* Zr5TiZn6(010) surface in Cmmm, No. 65, 13.8 Å film: r2SCAN+rVV10 electron work function 4.01 eV